Computed values

triclinic C$_{16}$H$_8$Br$_6$IS$_{12}$ (P$\bar{1}$, #2); r2SCAN+rVV10; centre of gravity of the occupied I 5p states with respect to the Fermi energy: -2.81 eV; occupation n_4p per Br atom: 5.1; centre of gravity of the occupied Br 4p states with respect to the Fermi energy: -3.73 eV
hexagonal Cu$_{19}$La$_5$P$_{12}$ (P$\bar{6}$2m, #189); r2SCAN; centre of gravity of the occupied P 3p states with respect to the Fermi energy: -4.00 eV
monoclinic HgIn$_2$Te$_2$ (P2$_1$/m, #11); r2SCAN+rVV10; centre of gravity of the occupied Te 5s states with respect to the Fermi energy: -11.45 eV; occupation n_5p per Te atom: 4.3; centre of gravity of the occupied Te 5p states with respect to the Fermi energy: -3.04 eV
monoclinic La$_6$SSb$_3$Se$_2$ (C2/m, #12); r2SCAN+rVV10; centre of gravity of the occupied Sb 5p states with respect to the Fermi energy: -2.32 eV; occupation n_4p per Se atom: 4.5; centre of gravity of the occupied Se 4p states with respect to the Fermi energy: -4.28 eV; occupation n_3p per S atom: 4.6; centre of gravity of the occupied S 3p states with respect to the Fermi energy: -4.48 eV
monoclinic As$_2$La$_6$Se$_3$Sn (C2/m, #12); r2SCAN+rVV10; centre of gravity of the occupied Sn 5p states with respect to the Fermi energy: -1.25 eV; occupation n_4s per As atom: 1.5; centre of gravity of the occupied As 4s states with respect to the Fermi energy: -10.50 eV; occupation n_4p per As atom: 3.8; centre of gravity of the occupied As 4p states with respect to the Fermi energy: -2.52 eV; occupation n_4p per Se atom: 4.5
monoclinic GeSe$_5$Y$_6$ (C2/m, #12); r2SCAN; centre of gravity of the occupied Se 4p states with respect to the Fermi energy: -5.11 eV
monoclinic AuGeSe$_3$ (C2/m, #12); r2SCAN+rVV10; centre of gravity of the occupied Se 4p states with respect to the Fermi energy: -3.62 eV
trigonal CHfSSc (P$\bar{3}$m1, #164); r2SCAN; centre of gravity of the occupied S 3p states with respect to the Fermi energy: -4.92 eV